Calculated properties

Compound & Space group & Method & Remark & Energy of mixing from Po and Se in the Pm-3m structure [meV/atom] \\
\hline
Po3Se & Im-3m, cubic & r2SCAN+SOC & doubtful: it includes the strain energy of another functional's geometry & -13.75 \\